CsRbNaAlH6 (No. 216) by r²SCANh (remark: doubtful: it includes the strain energy of another functional's geometry) -> ΔH_mix relative to Rb2NaAlH6 (Fm-3m) and Cs2NaAlH6 (Fm-3m) 4.554 meV per atom